Computed values

Q: What does SG4 give for perovskite ScYO3?
A: The theoretical max. energy gap near EF is 4.484 eV and the theoretical HOMO-LUMO gap is 4.484 eV.
Measurements on ScYO3 (phase not stated) find a band gap of 5.8 eV (film, co-sputtered on Ge).